Computed values

DFT-r2SCAN gives a Sc substitutional on Si in 4H-CSi in P6₃mc, no. 186 (polytype 4H, defect charge -1, Si position with 4-fold C coordination at 1.88-1.89 Å) (remark: such values missed their lab check) an initial-state C 1s core-level binding energy shift relative to the pristine crystal, averaged over 3 atoms at 2.1 Å from the defect center (lower value of 2 inequivalent site types at that distance) of -1.35 eV, a C 1s BE shift vs. defect-free bulk in the initial-state approximation (single atom 2.1 Å from the defect centre, higher-valued of 2 environments at this distance) of -1.25 eV and an initial-state shift in C 1s core-electron binding energy (ΔCEBE) from its perfect-crystal value, for a single atom 3.0 Å from the defect center of -0.16 eV.

DFT-r2SCAN gives interstitial H next to a lattice vacancy in C in Fd3̄m, no. 227 (charge state -3) (remark: such values missed their lab check; one k-point can split like atoms by about 0.3 eV) an initial-state shift in C 1s core-electron binding energy (ΔCEBE) from its perfect-crystal value, for a single atom 1.4 Å from the defect center of -4.23 eV, an initial-state C 1s core-level binding energy shift relative to the pristine crystal, averaged over 2 atoms at 1.8 Å from the defect center (lower value of 2 inequivalent site types at that distance) of -5.96 eV, a C 1s BE shift vs. defect-free bulk in the initial-state approximation (single atom 1.8 Å from the defect centre, higher-valued of 2 environments at this distance) of -5.84 eV, an average change in carbon 1s binding energy from its perfect-crystal value for 3 atoms 2.3 Å from the defect center (initial-state approximation) of -2.37 eV, an average change in carbon 1s binding energy from its perfect-crystal value for 5 atoms 2.5 Å from the defect center (initial-state approximation) of -2.75 eV and an average change in carbon 1s binding energy from its perfect-crystal value for 3 atoms 2.7 Å from the defect center (initial-state approximation) of -2.81 eV.